{"formula": "Pd5NiMg6", "sg": "Cmmm", "xc": "r2SCAN", "CIELAB lightness L*": 84, "CIE 1976 a* coordinate": -1, "color parameter b*": 10, "CIELAB chroma C*": 10}